DFT results

Task: estimate the r²SCAN result for orthorhombic MgPtAl in No. 62.
Answer: unscreened plasma energy of free electrons 5.98 eV, least unscreened plasma energy over polarisations 5.43 eV, lowest plasmon 17.31 eV, plasmonic quality −ε1/ε2 at 633 nm 1.1, sunlight absorbed by an opaque piece 27 % and daylight through a 10 nm film 33 %

Task: estimate the r²SCAN result for Ta2Ru6C in Fm-3m.
Answer: formation energy -0.3 eV/atom